Simulation summary

According to PBEsol ΔSCF on r2SCAN+rVV10 geometries, a surface Zr atom (bonded to 6 O and H, and to C of the adsorbate; 1.3 Å below the adsorbate-free surface's top heavy atom) beside intact adsorbed ZnEt2 on hydroxylated (1̄11) surface of monoclinic ZrO₂ with 4.5 bridging OH groups per nm² (coverage 0.75 × 10¹⁴ cm⁻²) (remark: its lab check passed, but had no case like this; a bond of the surface opens; less sure for a transition metal in a compound) has a Zr 3d5/2 chemical shift referenced to the substrate's own Zr 3d5/2 line of 0.15 eV.
At the DD-r2SCAN level, the Sb_La defect in hexagonal La₂O₃ (spin-polarized, total moment 1 μB at charge state -1 and 0 μB at charge state -2, not the lowest-energy structure but a metastable one at charge state -1) (remark: one charge is never the lowest (negative U); the host also self-traps holes; such values missed their lab check) shows an emission FWHM at 0 K for hole capture in charge state -2 of 0.43 eV.
At the transition-state theory on RPBE//r2SCAN+rVV10 level, the reaction O-Si(OEt)3* + O3 → O-Si(OEt)2(OCHMe-OOOH)* (oxidant's insertion; following O-H* + Si(OEt)4 → O-Si(OEt)3* + EtOH; the grafted Si is bonded to one O of the surface) on α-cristobalite SiO2(101) with 4.9 single silanols per nm² (1.63 nm² cell) (remark: not checked against measurements; one determinant describes ozone poorly) shows a common logarithm of the barrier-crossing frequency per free site, in s⁻¹, from the gas at 1 Torr and 100 °C of -5.5, a common logarithm of the barrier-crossing frequency per free site, in s⁻¹, from the gas at 1 Torr and 200 °C of -3.9, a common logarithm of the barrier-crossing frequency per free site, in s⁻¹, from the gas at 1 Torr and 300 °C of -2.7 and a common logarithm of the barrier-crossing frequency per free site, in s⁻¹, from the gas at 1 Torr and 400 °C of -1.9.
According to PBEsol on HSE06 geometries, the (Al_Y–Hᵢ) defect complex in cubic Y₂O₃ [Ia3̄, cubic] (charge 0, spin 1/2, on the Y site with 6 O at a mean 2.28 Å, about C1 symmetry, nucleus: Al with 4 O at 1.85 to 1.89 Å, part of the defect, 4.0 Å from the atom with the most spin) (remark: this charge is never the stable one) has a ²⁷Al quadrupolar coupling constant of -3.28 MHz and a Voronoi spin population of the atom of 0.000 electrons.
According to PBEsol on r2SCAN+rVV10 geometries, a freestanding HfO₂ membrane with (100) faces and 6 cation layers, derived from the antipolar orthorhombic Pbca polymorph (indexed with a = 10.0 Å, b = 5.2 Å, c = 5.0 Å, coverage of 2 H₂O per 26 Å² on each surface) (remark: the same calculation in r2SCAN+rVV10 missed its lab check; the bare film is only metastable) has a total-energy change on adsorption per H₂O added to the pristine slab (negative if stabilizing) of -1.726 eV.
At the BEEF-vdW on rev-vdW-DF2 geometries level, an ordered monolayer of the carboxylic acid C7H6O2 (R-COOH → RCOO* + H*, R = phenyl, H* on a surface anion) on bare GaN(10-10) (3.04 molecules per nm², 1 per cell) (remark: this kind of calculation missed its lab check; such changes were mostly too negative) shows a coating-induced vacuum level shift without band bending of -1.34 eV.
According to RPBE//rev-vdW-DF2, the reaction 1/2 [Cu(iPr-amd)]2(g) + 1/2 Al(CH3)3(g) → Cu(s) + 1/2 Al(iPr-amd)(CH3)2(g) + 1/2 HiPr-amd(g) + 1/4 C2H4(g) (HiPr-amd: N,N'-diisopropylacetamidine, iPr-amd: N,N'-diisopropylacetamidinate) (remark: this method missed its lab check, putting depositions too far uphill) has a reaction energy without zero-point or thermal corrections of -1.12 eV, a Δ_rG at 200 °C, p_i = 1 bar for every gas of -1.31 eV, a Δ_rG at 300 °C, p_i = 1 bar for every gas of -1.36 eV and a Δ_rG at 400 °C, p_i = 1 bar for every gas of -1.40 eV.
At the HSE06 level, an O vacancy with added H near the interface of SiO2 on Si0.75Ge0.25(110) strained to Si (0.3 Å into the amorphous SiO2 from interface 1) (remark: one site in one model) shows a total spin magnetic moment (q = 0) of 1 Bohr magnetons, a closest-neighbor bond length of the H atom, to Si, charge state 0 of 1.481 Å, an atomic charge of H in the intrinsic atomic orbital basis, charge state 0 of -0.21 e and a largest Hirshfeld atomic magnetic moment, on Si, in charge state 0 of 0.51 Bohr magnetons.
At the HISS level, an Al-for-Si substitution at a Si dangling bond whose Si is back-bonded to two C and one N, near the nitrided SiO2/4H-SiC(11-20) interface (depth 0.7 Å in 4H-SiC, interface 2) (remark: one site in one model; a hybrid's energy for a metal is a doubtful reference; not checked against measurements) shows a passivation reaction energy (negative if exothermic) exchanging atoms with fcc Al and Si (Fermi level at mid-gap of 4H-SiC) of -1.20 eV.
According to ωB97X-D3(BJ), the gas-phase reaction Ru(C2H5)Cp(CO)2 + C6H5OH → Ru(OC6H5)Cp(CO)2 + C2H6 (second reactant: a molecular model of a phenolic hydroxyl; surface modeled: an oxidised carbon mask, or a resist) has a length of the reacting Ru–C bond in the first reactant of 2.13 Å, a Mayer bond order (MBO) of the reactive Ru–C bond in the first reactant of 0.91, a Ru Hirshfeld charge (first reactant) of 0.33 e, a length of the hydrogen–oxygen bond that reacts in the second reactant of 0.96 Å and a second-reactant Mayer bond order for the H–O bond that undergoes reaction of 0.96.
At the r2SCAN+rVV10 level, a single F atom on a pristine freestanding 1H-WSe₂ monolayer (remark: r2SCAN+rVV10 missed the one such barrier measured; the atom probably desorbs more easily than it passes) shows a permeation barrier across the sheet relative to the landing site of 3.08 eV.
At the r2SCAN+rVV10//rev-vdW-DF2 level, the reaction Ru(cymene)(chd)* → Ru(cyclo[CH2CHCHCHCHCH])(cymene)* + H* on Ru(0001) precovered with 7.5 O per nm² (1.59 nm² cell, chd: 1,3-cyclohexadiene, cymene: p-cymene) (remark: the same calculation in rev-vdW-DF2 missed its lab check on clean surfaces' barriers; it binds differently on the clean surface) shows a coverage-induced shift of the transition-state energy from its clean-surface value, both relative to the gas phase of 0.44 eV.
According to PBEsol, tetragonal (P42/nmc) Hf0.75Zr0.25O2 with Si on 3.12% of the cation sites (stress-free, one quasi-random Hf23Zr8SiO64 cell) (remark: the same calculation in r2SCAN+rVV10 missed its lab check; functionals disagree widely) has a one third of the trace of the static dielectric tensor at fixed strain of 64.4, a lowest eigenvalue of the clamped static dielectric tensor of 20.2, an intermediate principal value of the clamped static dielectric tensor of 85.6 and an ε_max^S (static, largest principal value) of 87.3.
At the r2SCAN molecular dynamics level, the recoil ejection of ZnF from the surface of wurtzite ZnO(101̄0), initially bare, with O replaced by 2 F at 4.5 per nm² (ZnF (bridging ligands included) given a 7.219 eV kick normal to and out of the surface, 1 Zn-O, 4 Zn-F and 1 F-Zn bonds to the surface, Zn lying 0.88 Å below the top atom, 1.34 nm² lateral cell, 0 K, one MD run, desorbing fragment = kicked atoms with retained ligands, minus any that broke loose) (remark: may be off, as the trajectory didn't conserve energy well) shows an upward displacement of the departing fragment at t = 14.16 fs of 0.56 Å, an upward displacement of the departing fragment at t = 27.95 fs of 1.07 Å, an upward displacement of the departing fragment at t = 42.36 fs of 1.56 Å, an upward displacement of the departing fragment at t = 58.47 fs of 2.04 Å, an upward displacement of the departing fragment at t = 79.42 fs of 2.56 Å and an upward displacement of the departing fragment at t = 100.42 fs of 3.01 Å.
At the HSE06 on r2SCAN geometries level, GaN:Sn (P63mc, [Sn] = 2.7×10²¹ cm⁻³, 6.25% of N sites) (neutral dopants in a periodic supercell, undoped r2SCAN lattice parameters, without SOC) (remark: not checked against measurements) shows a dopant-induced VB edge shift (host-core reference) of -0.147 eV, a valence-band-edge spectral weight after doping of 64 %, a Sn character at the top of the valence band of 0.4 %, a VB edge exchange splitting (minority spin minus majority spin) of 0.010 eV, a shift of the conduction band minimum on doping, referenced to the host atomic cores of -0.111 eV and a spectral weight retained by the conduction band edge of 74 %.
At the r2SCAN level, the Pd_Al defect in AlN (total spin moment of 1 μB in the +2 charge state and 2 μB in the +1 charge state) (remark: one charge would lose its carrier to a band; this method missed its lab check) shows a trap level E_t − E_v (2+/1+) of -0.11 eV and a trap depth E_c − E_t (2+/1+) of 5.01 eV.